{"compound": "aminated monoclinic-phase HfO2(001) surface with 3.8 nm⁻² bridging NH2 plus 3.8 nm⁻² bridging OH", "system": "band of the bend of OH bonded to two Hf (the 3rd highest in wavenumber of 3 such; 2 modes per cell) at the reacting site after the step N-H* + MoO2Cl2 → N-MoO2Cl* + HCl, simulation cell of 1.1 nm²", "method": "rev-vdW-DF2", "remark": "such values missed their lab check in r2SCAN+rVV10; the product may have lower forms", "intensity-weighted average harmonic wavenumber [1/cm]": 873}
{"compound": "bare Ru(0001)", "system": "loss peak (mostly the umbrella of CH3 bonded to three Ru) in the infrared difference spectrum (after less before, reacting groups only, field normal to the surface, 20 cm-1 line width) of the step Me* → CH2* + H* (earlier: Me is adsorbed alone), 1.0 nm² cell", "method": "r2SCAN+rVV10", "remark": "such values missed their lab check in r2SCAN+rVV10; the product may have lower forms", "harmonic wavenumber [1/cm]": 1190}
{"compound": "H/Si(001)-(2×1) (fully covered apart from the reacting sites)", "system": "band of the Ge-H stretch of GeH bonded to Ge and two Si (one mode per cell) at the reacting site after the step Ge2H6(g) → Ge2H5* + H* (at the two atoms of one dimer (bare Ge and bare Ge)), simulation cell of 2.4 nm²", "method": "r2SCAN+rVV10", "remark": "the product may have lower forms", "harmonic wavenumber [1/cm]": 2069, "band position with Morse anharmonic correction [1/cm]": 1988, "harmonic frequency ω of the deuterated analog (D for H) [1/cm]": 1473}
{"compound": "α-cristobalite SiO2(101) surface with 4.9 single silanol groups per nm²", "system": "band of the antisymmetric N-C stretch of CH3 bonded to N (mixed with the rock of CH3 bonded to N; one mode per cell) at the reacting site after the step O-Hf(C5H5)(NMe2)2* → O-HfH(C5H5)(NMe2)* + MeN=CH2 (earlier: HfCp(NMe2)3 binds at O-H and loses NMe2 as HNMe2), simulation cell of 1.6 nm²", "method": "rev-vdW-DF2", "remark": "such values missed their lab check in r2SCAN+rVV10; the product may have lower forms", "harmonic wavenumber [1/cm]": 1151}
{"compound": "bare molybdenum (110) substrate", "system": "band of the antisymmetric deformation of CH3 bonded to N (the lower in wavenumber of 2 such; 2 modes per cell) at the reacting site before the step NMe2* + H* → HNMe2 (earlier: HNMe2 dissociates at a bond to H), simulation cell of 1.1 nm²", "method": "r2SCAN+rVV10", "remark": "such values missed their lab check in r2SCAN+rVV10", "intensity-weighted average harmonic wavenumber [1/cm]": 1383, "harmonic frequency ω of the deuterated analog (D for H) [1/cm]": 991}
{"compound": "cubic gallium arsenide", "system": "carbon-arsenic pair (C_As–As_Ga), charge 0, C3v symmetry, local vibrational mode: the highest of 2, 2-fold degenerate", "method": "r2SCAN meta-GGA", "harmonic wavenumber [1/cm]": 525, "harmonic mode frequency ω (64-site supercell, Brillouin zone sampled at one point) [1/cm]": 517, "vibrational frequency in the harmonic approximation with the defect's C labelled as ¹³C rather than ¹²C [1/cm]": 506}
{"compound": "amorphous InGaZnO4 with 6.9 OH per nm²", "system": "band of the antisymmetric Zn-O stretch of O bonded to Al and two Zn (one mode per cell) at the reacting site after the step O-AlCl2* + H2O → O-AlCl(OH)* + HCl (earlier: AlCl3 monomer binds at O-H and loses Cl as HCl), 1.2 nm² cell", "method": "DFT (PBEsol)", "remark": "such values missed their lab check in r2SCAN+rVV10; one small patch, and a learned potential made the glass; the product may have lower forms", "harmonic wavenumber [1/cm]": 471}
{"compound": "β-Si3N4(10-10) with NH2 and NH coverages of 4.5 and 4.5 nm⁻²", "system": "band of the scissor of NH2 bonded to Si (one mode per cell) at the reacting site after the step N-H* + SiMe3(NMe2) → N-SiMe3* + HNMe2, simulation cell of 1.3 nm²", "method": "DFT (PBEsol)", "remark": "such values missed their lab check in r2SCAN+rVV10; the product may have lower forms", "harmonic wavenumber [1/cm]": 1530}
{"compound": "theta-aluminum oxide", "system": "hydrogen-vacancy pair (H_i–V_Al), charge -2, Cs symmetry, local vibrational mode: the only one, mainly a stretch of O-H", "method": "PBEsol at r2SCAN's lattice", "harmonic mode frequency ω (100-site supercell, Brillouin zone sampled at one point) [1/cm]": 3570}